First-principles data

According to r2SCAN+rVV10//rev-vdW-DF2, CH<sub>3</sub>C(CH<sub>2</sub>)NH<sub>2</sub>(ads) → CH<sub>2</sub>C(CH<sub>2</sub>)NH<sub>2</sub>(ads) + H(ads) on Al/Cu-terminated η2-CuAl(001) in the b < c < a axis setting (remark: the same calculation in rev-vdW-DF2 missed its lab check) has an activation energy from the adsorbed reactant of 1.27 eV and a transition-state energy relative to the gas-phase reactant of -0.79 eV. According to RPBE//rev-vdW-DF2, the reaction (Cp)* → cyclo[CCHCHCHCH]* + H* on Ir(211) precovered with 5.5 O per nm² (surface cell area 1.09 nm²) has an activation energy from the adsorbed reactant of 1.05 eV, an E<sub>a</sub>,rev (from separately adsorbed products) of 0.70 eV and a difference in gas-referenced transition-state energy between the covered and clean surfaces (covered − clean) of 0.90 eV. At the r2SCAN+rVV10//rev-vdW-DF2 level, the decomposition of surface-bound CH<sub>2</sub>CHC to surface-bound CHCHC and hydrogen adatom on Rh(100) (remark: the same calculation in rev-vdW-DF2 missed its lab check) shows an activation energy from the adsorbed reactant of 0.71 eV. At the rev-vdW-DF2 level, the Ru(C<sub>2</sub>H<sub>5</sub>)Cl(CO)<sub>3</sub>* fragmentation step giving RuCl(CO)<sub>3</sub>* + C<sub>2</sub>H<sub>5</sub>* on a RuAl(110) slab with an Al/Ru mixed termination (remark: this method missed its lab check; a ligand is bound by another atom than usual) shows an activation energy from the adsorbed reactant of 1.61 eV. According to optB88-vdW//rev-vdW-DF2, the reaction H2* → 2 H* on Ru(0001) precovered with 5.9 CO per nm² (1.02 nm² cell) (remark: the same calculation in rev-vdW-DF2 missed its lab check on clean surfaces' barriers) has an activation energy from the adsorbed reactant of 0.07 eV, an E<sub>a</sub>,rev (from separately adsorbed products) of 0.68 eV, a transition-state energy relative to the gas-phase reactant of -0.31 eV and a difference in gas-referenced transition-state energy between the covered and clean surfaces (covered − clean) of 0.08 eV. According to r2SCAN+rVV10//rev-vdW-DF2, the bond-breaking step that turns adsorbed CH<sub>3</sub>CH<sub>2</sub>CH<sub>3</sub> into adsorbed CH<sub>3</sub>CH<sub>2</sub>CH<sub>2</sub> plus hydrogen adatom on Co/Si-terminated CoSi<sub>2</sub>(110) (remark: the same calculation in rev-vdW-DF2 missed its lab check) has an activation energy from the adsorbed reactant of 1.00 eV and a transition-state energy relative to the gas-phase reactant of 0.58 eV. According to optB88-vdW//rev-vdW-DF2, the decomposition of surface-bound MoO(CH<sub>2</sub>CHCH<sub>2</sub>) to surface-bound Mo(CH<sub>2</sub>CHCH<sub>2</sub>) and oxygen adatom on Mo(111) (remark: the same calculation in rev-vdW-DF2 missed its lab check) has an activation energy from the adsorbed reactant of 0.64 eV. According to r2SCAN+rVV10//rev-vdW-DF2, the C54-TiSi<sub>2</sub>(111) surface step SiH<sub>3</sub>CH<sub>3</sub>(a) → SiH<sub>2</sub>CH<sub>3</sub>(a) + H(a) (Si-terminated, 3.7 N(CH<sub>3</sub>)<sub>2</sub>/nm² preadsorbed) (surface cell area 1.36 nm²) (remark: the same calculation in rev-vdW-DF2 missed its lab check on clean surfaces' barriers; the barrier may be too high, as the path starts above the reactants' lowest state; the layer rearranges into a higher form than its reference, and a lower one may exist) has an activation energy from the adsorbed reactant of 0.74 eV, an E<sub>a</sub>,rev (from separately adsorbed products) of 0.96 eV and a transition-state energy relative to the gas-phase reactant of 0.45 eV. At the r2SCAN+rVV10//rev-vdW-DF2 level, the reaction Al(Me-amd)(C2H5)2* → Al(C2H5)2* + Me-amd* on Al-terminated NiAl(100) (Me-amd: N,N'-dimethylacetamidinate) (remark: the same calculation in rev-vdW-DF2 missed its lab check; a bond is so stretched that an adsorbate may be little more than its pieces) shows an activation energy from the adsorbed reactant of 0.88 eV. According to RPBE//rev-vdW-DF2, Si<sub>3</sub>H<sub>8</sub>* dissociation into SiH<sub>3</sub>SiH<sub>2</sub>SiH<sub>2</sub>* and H* on the Si-terminated (112) surface of tetragonal MoSi<sub>2</sub> with 8.1 preadsorbed Cl atoms per nm² (surface cell area 1.24 nm²) (remark: the surface itself rearranges; the layer has a lower arrangement that the search missed; the layer rearranges into a higher form than its reference, and a lower one may exist; may include a further rebuilding of the surface; the reactant is unbound in this method, so this means little) has an activation energy from the adsorbed reactant of 2.07 eV.